Computed values

[PBEsol] intermetallic Au4InGa2 in R-3m (remark: doubtful: the cell is unstable against strain in DFT): stiffness matrix element C11 = 91.81 GPa, stiffness matrix element C12 = 111.5 GPa, stiffness matrix element C13 = 87.23 GPa, stiffness matrix element C33 = 117.8 GPa, stiffness matrix element C44 = 16.94 GPa
[SevenNet-0 (machine-learned potential)] Rb2SrSnTe4 in I-42m: stiffness matrix element C11 = 22.36 GPa, stiffness matrix element C12 = 2.53 GPa, stiffness matrix element C13 = 6.60 GPa, stiffness matrix element C33 = 27.63 GPa, stiffness matrix element C44 = -2.07 GPa
[PBEsol] strontium bismuth zirconium oxide SrBi2ZrO6 in R3 (remark: doubtful: the cell is unstable against strain in DFT): stiffness matrix element C11 = 153.2 GPa, stiffness matrix element C12 = 122.9 GPa, stiffness matrix element C13 = 59.36 GPa, stiffness matrix element C33 = 100.5 GPa, stiffness matrix element C44 = 31.26 GPa
[PBEsol] Ti6CBi2 in I4/mmm: stiffness matrix element C11 = 199.7 GPa, stiffness matrix element C12 = 63.62 GPa, stiffness matrix element C13 = 135.1 GPa, stiffness matrix element C33 = 126.7 GPa, stiffness matrix element C44 = 73.14 GPa
[PET-OMat-S (machine-learned potential)] intermetallic Mg4RhPd2Au in R-3m (remark: doubtful: the cell is unstable against strain in DFT): stiffness matrix element C11 = 155.4 GPa, stiffness matrix element C12 = 77.98 GPa, stiffness matrix element C13 = 55.08 GPa, stiffness matrix element C33 = 171.8 GPa, stiffness matrix element C44 = 15.89 GPa
[EAM (force field)] intermetallic Ta3Ni4 in I4/mmm (remark: doubtful: it relaxed to a cell whose proportions differ from the given one's by over 8%): stiffness matrix element C11 = 122.4 GPa, stiffness matrix element C12 = 144.4 GPa, stiffness matrix element C13 = 117.2 GPa, stiffness matrix element C33 = 168.7 GPa, stiffness matrix element C44 = 64.61 GPa
[SevenNet-0 (machine-learned potential)] barium magnesium platinum germanide BaMgPtGe2 in I-4m2: stiffness matrix element C11 = 96.37 GPa, stiffness matrix element C12 = 47.90 GPa, stiffness matrix element C13 = 57.29 GPa, stiffness matrix element C33 = 97.72 GPa, stiffness matrix element C44 = -15.06 GPa
[PET-OMat-S (machine-learned potential)] tin mercury sulfide SnHg3S4 in I-42m (remark: doubtful: the cell is unstable against strain in DFT): stiffness matrix element C11 = 52.20 GPa, stiffness matrix element C12 = 41.81 GPa, stiffness matrix element C13 = 41.30 GPa, stiffness matrix element C33 = 52.00 GPa, stiffness matrix element C44 = -7.80 GPa
[PET-OMat-S (machine-learned potential)] intermetallic Ag2In3 in P4/mbm: stiffness matrix element C11 = 52.67 GPa, stiffness matrix element C12 = 53.28 GPa, stiffness matrix element C13 = 42.63 GPa, stiffness matrix element C33 = 63.36 GPa, stiffness matrix element C44 = -1.07 GPa
[PET-OMat-S+D3(BJ) (machine-learned potential)] KNaCdSnS4 in I-4: stiffness matrix element C11 = 68.77 GPa, stiffness matrix element C12 = 28.95 GPa, stiffness matrix element C13 = 21.02 GPa, stiffness matrix element C33 = 23.63 GPa, stiffness matrix element C44 = 12.05 GPa
[PET-OMat-S (machine-learned potential)] intermetallic ScTaGa in P4/nmm: stiffness matrix element C11 = 131.7 GPa, stiffness matrix element C12 = 142.6 GPa, stiffness matrix element C13 = 39.82 GPa, stiffness matrix element C33 = 199.7 GPa, stiffness matrix element C44 = 39.18 GPa
[SevenNet-l3i5 (machine-learned potential)] intermetallic ZrPtZn2 in F-43m: stiffness matrix element C11 = 105.5 GPa, stiffness matrix element C12 = 113.4 GPa, stiffness matrix element C44 = -74.53 GPa
[EAM (force field)] Mg6Pt2Ag in P-3m1: stiffness matrix element C11 = 133.1 GPa, stiffness matrix element C12 = 58.01 GPa, stiffness matrix element C13 = 29.09 GPa, stiffness matrix element C33 = 101.9 GPa, stiffness matrix element C44 = 17.93 GPa
[MACE-MPA-0 (machine-learned potential)] intermetallic Ag7In6 in R-3m: stiffness matrix element C11 = 69.28 GPa, stiffness matrix element C12 = 43.62 GPa, stiffness matrix element C13 = 39.57 GPa, stiffness matrix element C33 = 80.41 GPa, stiffness matrix element C44 = -1.24 GPa
[r2SCAN] hafnium tin oxide Hf3SnO8 in P-43m (remark: doubtful: two programs disagree under PBEsol): stiffness matrix element C11 = 353.6 GPa, stiffness matrix element C12 = 191.8 GPa, aggregate shear-wave velocity VS = 2.199 km/s
[EAM (force field)] intermetallic TaAu5 in P4/mmm (remark: doubtful: it relaxed to a cell whose proportions differ from the given one's by over 8%): stiffness matrix element C11 = 232.3 GPa, stiffness matrix element C12 = 99.74 GPa, stiffness matrix element C13 = 141.2 GPa, stiffness matrix element C33 = 170.9 GPa, stiffness matrix element C44 = 35.00 GPa